optB86b-vdW on r2SCAN geometries run on HfN in Fm-3m, Rh diffusion by exchange with a vacancy, N-site substitutional–vacancy pair, vacancy also on the N site (remark: not checked against measurements) finished: solute-vacancy binding energy (positive if they attract) = 0.03 eV
GGA-PBEsol run on Mo(110) (clean), band of the wag of H bonded to Mo and Si (2 modes per cell) at the reacting site after the step SiH2Cl2 → SiH2Cl* + Cl*, 1.1 nm² per periodic cell (remark: such values missed their lab check in r2SCAN+rVV10; the product may have lower forms) finished: harmonic wavenumber (intensity-weighted mean) = 272 cm-1
HSE06 on r2SCAN geometries run on indium zinc oxide (amorphous, 2 In per 1 Zn), O atom (bonded to 3 In and 1 Zn at 2.05 to 2.18 Å), melt-quench model no. 8, without defects (remark: such values missed their lab check; a learned potential made the glass) finished: quadrupole coupling C_Q of ¹⁷O = -1.17 MHz
r2SCAN+rVV10 run on individual Ca atom on a free-standing 1H-WSe2 monolayer in which O occupies one Se site of the upper Se plane, at the saddle point for penetration through the sheet finished: height above the sheet's mid-plane = -1.81 Å, Bader charge of Ca = 1.38 e, Hirshfeld moment of Ca = 0.12 μB, net spin moment = 0.0 μB, shortest Ca-Se distance = 2.52 Å, shortest Ca-W distance = 2.89 Å
r²SCAN run on gallium zinc oxide (amorphous, 5 Ga per 1 Zn), Ga atom (bonded to 5 O; to 4 O without the defect; 2.71 Å from the defect) at interstitial H (charge -1; as a hydroxyl; nearest metals Zn at 2.3 Å, Ga at 2.3 Å, Ga at 2.4 Å, Ga at 2.7 Å and Ga at 3.0 Å) (remark: not checked against measurements; a learned potential made the glass; metals trap two of the electrons; includes a lasting rearrangement of the glass; without the cell's charged background, about 0.2 eV higher per unit of positive charge; with the core hole its sign may differ) finished: initial-state Ga 1s binding-energy shift (relative to its element's mean in the defect-free film) = 0.03 eV, initial-state Ga 1s binding-energy shift (relative to the same atom without the defect) = -0.24 eV
DD-PBE0 on HSE06 geometries run on α-Al2O3 in R-3c, C–C complex (C_Al–C_Al), charge +3, spin 1/2, about C1 symmetry, nucleus: O with 3 Al at 1.89 to 1.99 Å, with the most spin finished: isotropic ¹⁷O hyperfine coupling a = -60.6 MHz, axial ¹⁷O hyperfine coupling b (A∥ = a + 2b) = -127 MHz, quadrupole coupling eQVzz/h of ¹⁷O = -13.2 MHz, net spin on the atom (in its Voronoi cell) = 0.822 electrons
ωB97M-V//ωB97X-D3(BJ) run on abstraction RuCl4(g) + CH3(g) → RuCl3(g) + CH3Cl(g) (remark: this method missed its lab check on activation energies; a ground state's spin is unsure) finished: activation enthalpy at 298 K (from separated reactants, doublet path) = -33.9 kJ/mol
r2SCAN+rVV10 with HSE06 band edges run on 3R-InSe, Ni in an interstitial position (remark: a lower state may be missing) finished: zero phonon line (electron capture at charge +1) = 0.81 eV, relaxation energy (electron capture at charge +1) = 0.13 eV, emission width at 300 K (electron capture at charge +1) = 0.19 eV
r2SCAN molecular dynamics run on GaN in P63mc, primary N recoil, wurtzite (B4), 4-fold coordinated by Ga, 192-atom box at 0 K, initial momentum tilted about 3° from [10-10] and 59° from the bond vector toward a neighbor, with the Ga atom 3.7 Å ahead lying 0.5 Å off the recoil axis, one simulation with 20.6 eV transferred to the struck atom finished: kinetic energy of the struck atom (at 2.67 fs) = 19.21 eV, kinetic energy of the struck atom (at 4.02 fs) = 17.95 eV, kinetic energy of the struck atom (at 5.39 fs) = 16.64 eV, kinetic energy of the struck atom (at 8.28 fs) = 14.18 eV, kinetic energy of the struck atom (at 11.4 fs) = 11.17 eV, kinetic energy of the struck atom (at 17.7 fs) = 6.63 eV
r²SCAN run on amorphous InGaZnO4 (cooled at 3 K/ps), O atom (bonded to 1 In, 1 Ga and 1 Zn; 3.52 Å from the defect) at an O vacancy with one H 2.3 Å away (charge -1; as H on metal; the missing O was bonded to 2 In and 1 Ga; the metals nearest to the vacant site are Ga at 1.4 Å, In at 1.8 Å, In at 2.2 Å, Ga at 3.3 Å and Zn at 3.5 Å) (remark: not checked against measurements; a learned potential made the glass; metals trap two of the electrons, and in HSE06 such forms are almost never as stable as charge +1; without the cell's charged background, about 0.2 eV higher per unit of positive charge; with the core hole its sign may differ) finished: initial-state O 1s binding-energy shift (relative to its element's mean in the defect-free film) = -0.27 eV, initial-state O 1s binding-energy shift (relative to the same atom without the defect) = 0.05 eV
HSE run on periclase (MgO), Pd substituting for Mg, q = +2 finished: on-site force constant of Pd (in any direction) = 41.0 eV/Å²
HSE run on La on Ti's site in a stack of amorphous HfO2 between TiN(001) electrodes, 0.7 Å from the electrode's outer plane at interface 1, at a site bonded to 5 N + 1 O, 8.6×10¹³ per cm² (remark: one site in one model; a hybrid's energy for a metal is a doubtful reference; not checked against measurements) finished: formation energy at the electrode's Fermi level (against double hcp La and hcp Ti) = 1.64 eV
B2GP-PLYP-D3(BJ)//ωB97X-D3(BJ) run on the gas-phase dissociative electron attachment e⁻ + WF5(NiPr2) → WF4(NiPr2) + F⁻ (remark: not checked against measurements) finished: thermochemical threshold energy at 0 K = 1.14 eV
r2SCAN+rVV10 run on Rh(111) (clean), band of the scissor of NH2 bonded to N and Rh (one mode per cell) at the reacting site after the step N2H4 → NHNH2* + H* (N2H4 dissociates at a bond to H), 1.0 nm² per periodic cell (remark: such values missed their lab check in r2SCAN+rVV10; the product may have lower forms) finished: harmonic wavenumber = 1590 cm-1, harmonic wavenumber with D in place of H = 1172 cm-1
r2SCAN molecular dynamics run on Si(100)-(2×1), with one H on each dimer atom, then modified (H replaced by Br: 3.4 per nm²), recoil ejection of SiBr from the surface, kick along the outward normal to the group SiBr as a whole, which has 3 Si-Si bonds to the surface and whose Si lies 2.07 Å below the highest atom, 1.18 nm² cell at 0 K, one trajectory after a recoil of 19.03 eV finished: rise of the SiBr (at 9.03 fs) = 0.52 Å, rise of the SiBr (at 18.41 fs) = 1.04 Å, rise of the SiBr (at 28.05 fs) = 1.53 Å, rise of the SiBr (at 38.02 fs) = 2.02 Å, rise of the SiBr (at 50.13 fs) = 2.57 Å, rise of the SiBr (at 60.99 fs) = 3.05 Å
HSE06 ΔSCF on r2SCAN+rVV10 geometries run on hydroxylated anatase TiO2(001), with 4.7 terminal OH per nm², C atom (in C4H9O; bonded to O and 3 C) of the adsorbed product of the step OH* + tBuOH → OtBu* + H2O, coverage 0.78 per nm² (remark: not checked against measurements; the real surface's full reconstruction is left out; the product may have lower forms) finished: core-level C 1s binding-energy shift (relative to C bonded to O and 3 C in gaseous tBuOH) = -0.37 eV
r²SCAN run on TaC in Fm-3m, dissolved Bi, rich limits set by the pure elements or spontaneous vacancies, ignoring other compounds (remark: this method missed its lab check; may not be converged with the cell's size; this route is in doubt) finished: equilibrium activation energy of diffusion by C vacancies, from its most stable site (Ta-rich) = 6.30 eV, equilibrium activation energy of diffusion by C vacancies, from its most stable site (C-rich) = 8.19 eV
r²SCAN run on O vacancy defect near the polar-face SiO2/4H-SiC interface, model no. 4, 3.3 Å into the amorphous SiO2 from interface 1, the Si face, (0001), of 4H-SiC against SiO2, total charge 0, reaction: Si-Si + a free H atom → Si• + H-Si, or a bridge of H (remark: one path at one site in one model; may include a change elsewhere in the stack; not checked against measurements) finished: reaction energy (final less initial state) = -2.21 eV
r²SCAN run on amorphous indium gallium zinc oxide with an atomic ratio of In:Ga:Zn = 5:1:6, 17 O atoms (those within 4 Å of the defect) at an O vacancy with one H 2.7 Å away (charge -1; as H on metal; the missing O was bonded to 2 In and 2 Zn; the metals nearest to the vacant site are In at 1.7 Å, Zn at 1.9 Å, In at 2.0 Å, Zn at 2.7 Å and Ga at 3.6 Å) (remark: not checked against measurements; a learned potential made the glass; it may ionize in a larger cell; metals trap two of the electrons, and in HSE06 such forms are almost never as stable as charge +1; without the cell's charged background, about 0.2 eV higher per unit of positive charge) finished: mean initial-state O 1s binding-energy shift (relative to the same atoms without the defect) = -0.08 eV
ωB97M-V/SMD//B3LYP-D4 run on first transition state in the aqueous cleavage of the Si-N bond of SiCl(OH)2-NHSiH3 (a cluster model of nitride with leftover Cl) by H3PO4 with H3O⁺, 3 further explicit waters, etchant at 1 mol/L, its parts already together, associative path; at this point: Si-O forms finished: Si-N Wiberg bond order (bond to the leaving group) = 0.56, intrinsic atomic orbital charge on the central Si = 1.73 e, intrinsic atomic orbital charge on the leaving N = -0.95 e, Si-O Wiberg bond order (forming bond) = 0.18
r²SCAN run on C in Fd-3m, As on C's site next to interstitial C, charge -1, Cs symmetry, local vibrational mode: the 3rd highest of 5 found about its light atoms, mostly of atoms other than the defect's C (remark: the defect has a further local mode, which wasn't calculated) finished: share of the mode's kinetic energy (on a C 1.33 Å from the defect's C) = 0.31, share of the mode's kinetic energy (on a nearby C, the highest in share of 4 such) = 0.15, share of the mode's kinetic energy (on a nearby C, the 2nd highest in share of 4 such) = 0.14, share of the mode's kinetic energy (on a C 1.38 Å from the defect's C) = 0.12, share of the mode's kinetic energy (on a nearby C, the 3rd highest in share of 4 such) = 0.06, share of the mode's kinetic energy (on a nearby C, the 4th highest in share of 4 such) = 0.04
RPBE//rev-vdW-DF2 run on splitting of SiH3SiH2SiH2* into SiH2SiH2* + SiH3* on the mixed silicon/titanium-terminated Ti5Si3(0001) surface (remark: not checked against measurements; the program warned about an electronic state; an adsorbate has partly split) finished: reaction energy (each species adsorbed separately) = -1.12 eV
DD-r2SCAN run on ordered Hf0.5Zr0.5O2 in Pc, oxygen–zirconium divacancy (V_O–V_Zr), O position, neighbour shell 1 Hf + 2 Zr averaging 2.11 Å, spin moment 0 μB at q = 0, 1 μB at q = -1 (remark: one charge is never the lowest (negative U); the host also self-traps holes; such values missed their lab check) finished: vertical photoionization energy (hole release from charge 0) = 5.83 eV
r²SCAN run on zircon-type ZrSiO4, P–P complex (P_Si–P_Si), charge 0, atom: O with 1 P at 1.55 Å and 2 Zr at 2.21 to 2.37 Å, 1.5 Å from the defect finished: Bader charge of O (ground state) = -1.49 e, change in the Bader charge of O (from the perfect crystal) = -0.01 e
r2SCAN+rVV10 run on bare Ru(0001), loss peak (mostly the symmetric stretch of H bonded to Ru and Si) in the infrared difference spectrum (after less before, reacting groups only, field normal to the surface, 20 cm-1 line width) of the step Cl* + SiH3* → SiH3Cl (earlier: SiH3Cl dissociates at its bond to Cl), 1.0 nm² cell (remark: not checked against measurements; the product may have lower forms) finished: infrared intensity lost (per cell, as that of one line of the same height) = 8.7 km/mol
r2SCAN with a full core hole run on indium zinc oxide (amorphous, 1 In per 5 Zn), O atom (neighbours Zn at 1.94 Å (which has 3 O), Zn at 1.98 Å (4 O), Zn at 2.05 Å (4 O), Zn at 2.25 Å (3 O); 2.91 Å from the defect) at an O vacancy (charge 0; the missing O was bonded to 1 In and 3 Zn; nearest metals Zn at 1.5 Å, Zn at 2.0 Å, Zn at 2.4 Å, In at 2.5 Å and Zn at 3.1 Å), 1 eV broadening, energies calibrated against the measured ZnO peak (remark: not checked against measurements; a learned potential made the glass) finished: peak cross-section of the O K-edge absorption (1st of 2 peaks) = 0.96 Mb, peak cross-section of the O K-edge absorption (2nd of 2 peaks) = 1.19 Mb
r2SCAN-D4/SMD//B3LYP-D4 with no outer waters run on the aqueous conversion of [Hg(C3H4N2)2(H2O)2]²⁺ (roughly seesaw, singlet, ligand bound by 2 ring N, protonated at ring N ×2) to [Hg(C3H4N2)2]²⁺ (linear, singlet, ligand bound by 2 ring N, protonated at ring N ×2), balanced by liquid water; ligand, in any protonation state: imidazole (remark: not checked against measurements) finished: standard Gibbs energy change at 25 °C = 1.2 kJ/mol
PBEsol at r2SCAN's lattice run on wurtzite AlN in P63mc, B–Y complex (B_Al–Y_Al), charge 0, Cs symmetry, local vibrational mode: the 3rd highest of 3, mostly of atoms other than the defect's B, in a phonon gap (remark: its lab check passed, but had no case like this) finished: harmonic wavenumber = 598 cm-1
ωB97M-V/SMD//B3LYP-D4 run on Ge–Si bond cleavage in Ge(SiH3)(OH)2-SiH3 (a cluster model of SiGe) by OH⁻ in aqueous solution, associative pathway, 6 additional explicit waters, etchant concentration 1 mol/L (remark: this method missed its lab check; ωB97M-V's barriers for Ge and SiGe are far above those from measured etch rates) finished: Gibbs energy barrier at 25 °C (largest rise from the reactants or any minimum reached first) = 69.6 kJ/mol, log10 of the Eyring rate per bond in s⁻¹ (25 °C, 1 mol/L of etchant) = 0.6, log10 of the second-order Eyring rate constant per bond in L mol⁻¹ s⁻¹ (25 °C, dilute limit) = 0.6
r2SCAN ΔSCF on r2SCAN+rVV10 geometries run on bare monoclinic-phase ZrO2 (-111) substrate, F atom (bonded to C; F-C 1.31 Å; one of 2 alike) of intact adsorbed hexafluorobutadiene, adsorption density 0.75 nm⁻² (remark: not checked against measurements; at best metastable, as a reacted form is lower) finished: core-level F 1s binding-energy shift (relative to F bonded to C in gaseous C4F6, F-C 1.31 Å) = -1.44 eV, initial-state part of the F 1s shift (relative to F bonded to C in gaseous C4F6, F-C 1.31 Å) = -0.29 eV, final-state (screening) part of the F 1s shift (relative to F bonded to C in gaseous C4F6, F-C 1.31 Å) = -1.15 eV
HSE06 ΔSCF on r2SCAN+rVV10 geometries run on monoclinic HfO2(001) hydroxylated to 7.6 bridged OH groups/nm², surface O atom (bonded to H, O and Hf; accepting an H bond from O; 0.8 Å above the adsorbate-free surface's top heavy atom) beside reacted XeF2 (split into Xe (with no bond to the surface) and 2 × F (on Hf)), adsorption density 0.95 nm⁻² (remark: its lab check passed, but had no case like this; other products may be lower; less sure, as electrons probably drifted into a level that the hole pulls down) finished: core-level O 1s binding energy (from the vacuum level of the adsorbate-free surface, calibrated to one measured line) = 540.10 eV, core-level O 1s binding-energy shift (relative to the substrate's own line) = 4.79 eV
ωB97X-D3(BJ) run on gaseous Te(tBu)Cl, name: (tert-butyl)chlorotellurium finished: Hirshfeld charge on the Te atom = 0.15 e, Hirshfeld charge on the tert-butyl ligand = 0.02 e, Hirshfeld charge on the Cl atom = -0.16 e